{"formula": "molecular O2 interstitial defect in amorphous InGaO (In/Ga = 1/5)", "case": "void-adjacent site whose q = 0 configuration is triplet O2 with neither O metal-bound", "xc": "HISS", "remark": "a learned potential made the glass; not checked against measurements, and a related check on crystals missed; one site in one model", "(0/2-) thermodynamic transition level below the conduction band edge [eV]": 1.06, "(0/-) thermodynamic transition level below the conduction band edge [eV]": 0.93, "(-/2-) thermodynamic transition level below the conduction band edge [eV]": 1.20}